Mg3S2O12Se (No. 63) by r2SCAN => net magnetic moment 0.00 μB per atom
NaNdGa4Se8 (Fddd) by r²SCAN+rVV10 (remark: 4f moments left out) => net magnetic moment 0.00 μB per atom
Ga27AsN26 (No. 119) by r2SCAN => net magnetic moment 0.00 μB per atom
AlInO3 (No. 161) by HSE06 => net magnetic moment 0.00 μB per atom